DFT results

We ran transition-state theory on HSE06-D3(BJ)//r2SCAN+rVV10 on the reaction [C4H10O3P]H* + MoCl5 → [C4H10O3P]MoCl4* + HCl at a full inhibitor layer of butylphosphonic acid (bound by BuPO3H2 + OH* → PC4H10O3* + H2O; 3.3 per nm²) on amorphous HfO<sub>2</sub> with 6.7 OH per 100 Å² of surface (1.19 nm² slab cell, gas phase at 10 Pa) (remark: not checked against measurements; an unconfirmed saddle; one patch of a glass that a learned potential made; the separated products may be too high; with estimated vibrations) and found that its log10(net TOF / s⁻¹) at 250 °C, without competing reactions is -3.0, its log10(net TOF / s⁻¹) at 400 °C, without competing reactions is -2.5 and its log10(net TOF / s⁻¹) at 550 °C, without competing reactions is -2.1. When the reaction O-H* + Ru(EtCp)2 → O-Ru(EtCp)* + EtCpH (Ru(EtCp)2 = bis(ethylcyclopentadienyl)ruthenium) at a full inhibitor layer of bis(dimethylamino)dimethylsilane (bound by SiMe2(NMe2)2 + H* → SiC4H12N* + C2H7N; 2.0 per nm²) on β-Si3N4(0001) with 6.0 OH and 6.0 NH per nm² (1.50 nm² cell, gas at 10 Pa) is calculated with transition-state theory on optB88-vdW//r2SCAN+rVV10 (remark: not checked against measurements; from a constrained structure, not a true saddle; the final products' energy is unknown; the slab has a lower form; with estimated vibrations), the log10(net TOF / s⁻¹) at 150 °C, without competing reactions is -41.2, the log10(net TOF / s⁻¹) at 250 °C, without competing reactions is -33.5 and the log10(net TOF / s⁻¹) at 350 °C, without competing reactions is -28.3. When the reaction O-[C3H9Si]* + MoO2Cl2 → O-MoOCl2(O[C3H9Si])* at a full inhibitor layer of (dimethylamino)trimethylsilane (bound by SiMe3(NMe2) + H* → SiC3H9* + C2H7N; 2.5 per nm²) on OH-terminated α-cristobalite SiO<sub>2</sub>(101) (single silanols, 4.9 OH/nm²) (1.63 nm² slab cell, gas phase at 10 Pa) is calculated with transition-state theory on optB88-vdW//r2SCAN+rVV10 (remark: not checked against measurements; the product can fall back, so it assumes a further step that takes 1 s; with estimated vibrations), the log10(net TOF / s⁻¹) at 250 °C, without competing reactions is -15.8, the log10(net TOF / s⁻¹) at 400 °C, without competing reactions is -12.7 and the log10(net TOF / s⁻¹) at 550 °C, without competing reactions is -11.7. We ran transition-state theory on HSE06-D3(BJ)//r2SCAN+rVV10 on the reaction C4H9S* + H2 → BuSH + H* at a full inhibitor layer of butanethiol (bound by BuSH + OH* → C4H9S* + H2O; 2.7 per nm²) on amorphous TiO<sub>2</sub> with 4.1 OH per 100 Å² of surface (1.46 nm² slab cell, gas phase at 10 Pa) (remark: r2SCAN+rVV10 missed its lab check on layers' densities and losses; one patch of a glass that a learned potential made; the loss may only thin the layer) and found that its log10(net TOF / s⁻¹) at 150 °C, without competing reactions is -13.6, its log10(net TOF / s⁻¹) at 250 °C, without competing reactions is -9.5, its log10(net TOF / s⁻¹) at 350 °C, without competing reactions is -6.8 and its log10(net TOF / s⁻¹) at 450 °C, without competing reactions is -4.9. We ran transition-state theory on HSE06-D3(BJ)//r2SCAN+rVV10 on the reaction O-H* + Ru(tmm)(CO)3 → O-Ru(CO)3(tmm·H)* (Ru(tmm)(CO)3 = tricarbonyl(trimethylenemethane)ruthenium) at a full inhibitor layer of aniline (bound by aniline + OH* → C6H6N* + H2O; 3.9 per nm²), less one molecule per cell, on amorphous Ta<sub>2</sub>O<sub>5</sub> with 4.7 OH per 100 Å² of surface (1.27 nm² slab cell, gas phase at 10 Pa) (remark: not checked against measurements; one patch of a glass that a learned potential made; the product can fall back, so it assumes a further step that takes 1 s; the slab has a lower form; with estimated vibrations) and found that its log10(net TOF / s⁻¹) at 150 °C, without competing reactions is -9.0, its log10(net TOF / s⁻¹) at 250 °C, without competing reactions is -9.7 and its log10(net TOF / s⁻¹) at 350 °C, without competing reactions is -10.4. When the reaction AlMe3 → AlMe2* + Me* (AlMe3 = trimethylaluminium) on clean (110) facet of Mo (1.12 nm² slab cell, gas phase at 10 Pa) is calculated with transition-state theory on optB88-vdW//r2SCAN+rVV10 (remark: r2SCAN+rVV10 missed its lab check on sticking probabilities; a lower path may exist; a lower, reacted state exists), the log10(net TOF / s⁻¹) at 150 °C, without competing reactions is 4.5, the log10(net TOF / s⁻¹) at 250 °C, without competing reactions is 4.4, the log10(net TOF / s⁻¹) at 350 °C, without competing reactions is 3.7 and the log10(net TOF / s⁻¹) at 450 °C, without competing reactions is 1.4. When the reaction MoF5* + H2 → MoHF4* + HF on AlN(0001), with NH2 on three in four of the top Al atoms and NH3 on the rest, carrying the product of N-H* + MoF6 → N-MoF5* + HF (1.00 nm² cell, gas at 10 Pa) is calculated with transition-state theory on rev-vdW-DF2//r2SCAN+rVV10 (remark: not checked against measurements; a lower path may exist; the adsorbed by-product has given its proton to another atom; the polar slab has an unscreened field; the precursor's own reaction is doubtful; the reference surface relaxed to a lower form), the log10(net TOF / s⁻¹) at 150 °C, without competing reactions is -13.4, the log10(net TOF / s⁻¹) at 250 °C, without competing reactions is -10.5, the log10(net TOF / s⁻¹) at 350 °C, without competing reactions is -8.6 and the log10(net TOF / s⁻¹) at 450 °C, without competing reactions is -7.2. When the reaction [C6H6N]* + Mo(cht)(CO)3 → [C6H6N]Mo(cht)(CO)2* + CO (Mo(cht)(CO)3 = tricarbonyl(cycloheptatriene)molybdenum) at a full inhibitor layer of aniline (bound by aniline + OH* → C6H6N* + H2O; 4.5 per nm²) on amorphous Al<sub>2</sub>O<sub>3</sub> with 7.2 OH per 100 Å² of surface (1.11 nm² slab cell, gas phase at 10 Pa) is calculated with transition-state theory on optB88-vdW//r2SCAN+rVV10 (remark: not checked against measurements; from a constrained structure, not a true saddle; one patch of a glass that a learned potential made; the final products' energy is unknown; the slab has a lower form; with estimated vibrations), the log10(net TOF / s⁻¹) at 150 °C, without competing reactions is -63.7, the log10(net TOF / s⁻¹) at 250 °C, without competing reactions is -52.0 and the log10(net TOF / s⁻¹) at 350 °C, without competing reactions is -44.0.